- Co$_{2}$IrNiAs$_{2}$ (P-62m): PET-OMat-S (machine-learned potential) C11 225.8 GPa, C12 219.2 GPa, C13 145.6 GPa, C33 174.9 GPa, C44 -13.58 GPa
- LiMgGa$_{2}$Ge$_{2}$ (P3m1): MACE-MPA-0 (machine-learned potential) C11 44.11 GPa, C12 59.15 GPa, C13 30.60 GPa, C33 60.97 GPa, C44 16.27 GPa
- fcc niobium: GFN1-xTB (tight binding) (remark: doubtful: the cell is unstable against strain in DFT) C11 35.38 GPa, C12 109.1 GPa, C44 -25.46 GPa
- Sr$_{2}$PbNbO$_{6}$ (P4/mmm): SevenNet-l3i5 (machine-learned potential) C11 229.2 GPa, C12 56.84 GPa, C13 37.35 GPa, C33 203.0 GPa, C44 -187.2 GPa
- Th2Ag (I4/mcm): SevenNet-l3i5 (machine-learned potential) C11 86.52 GPa, C12 75.26 GPa, C13 61.65 GPa, C33 108.8 GPa, C44 13.48 GPa
- NaCa$_{2}$Sb$_{3}$O$_{10}$ (P4/mmm): MACE-MPA-0 (machine-learned potential) (remark: doubtful: the cell is unstable against strain in DFT) C11 220.8 GPa, C12 6.74 GPa, C13 39.54 GPa, C33 100.3 GPa, C44 -241.1 GPa
- Ni3Si5As (P3m1): SevenNet-0 (machine-learned potential) C11 173.4 GPa, C12 154.7 GPa, C13 134.9 GPa, C33 191.4 GPa, C44 -1.05 GPa
- Pb$_{2}$SbI (P3m1): PET-MAD-S 1.6 (machine-learned potential) C11 31.60 GPa, C12 15.83 GPa, C13 15.66 GPa, C33 31.78 GPa, C44 -4.38 GPa
- HgZrNSb (P3m1): PET-MAD-S 1.6 (machine-learned potential) (remark: doubtful: it relaxed to a cell whose proportions differ from the given one's by over 8%) C11 56.68 GPa, C12 20.56 GPa, C13 43.56 GPa, C33 99.02 GPa, C44 -3.13 GPa
- SbGa4As5 (I-4): r²SCAN (remark: doubtful: the cell is unstable against strain in DFT) C11 67.69 GPa, C12 62.28 GPa, C13 50.56 GPa, C33 91.00 GPa, C44 -12.99 GPa
- AlSi$_{2}$TaO$_{8}$ (I-4m2): LDA (remark: doubtful: the cell is unstable against strain in DFT) C11 232.9 GPa, C12 350.9 GPa, C13 174.2 GPa, C33 486.3 GPa, C44 83.55 GPa
- CaHg5 (P6/mmm): PET-OMAD-S (machine-learned potential) C11 64.86 GPa, C12 36.89 GPa, C13 29.32 GPa, C33 45.50 GPa, C44 -0.38 GPa
- La$_{2}$GaScO$_{6}$ (R-3): MACE-MPA-0 (machine-learned potential) C11 219.9 GPa, C12 197.2 GPa, C13 94.23 GPa, C33 256.6 GPa, C44 -10.49 GPa
- RbScH4 (I-4m2): MACE-MPA-0+D3(BJ) (machine-learned potential) C11 -5.17 GPa, C12 93.77 GPa, C13 6.36 GPa, C33 108.6 GPa, C44 -0.94 GPa
- InBN$_{2}$ (P3m1): SevenNet-l3i5 (machine-learned potential) C11 87.58 GPa, C12 326.1 GPa, C13 123.8 GPa, C33 491.1 GPa, C44 50.55 GPa
- ScBN$_{2}$ (P-6m2): rVV10 (remark: doubtful: the cell is unstable against strain in DFT) C11 -1515 GPa, C12 2009 GPa, C13 44.57 GPa, C33 111.1 GPa, C44 52.63 GPa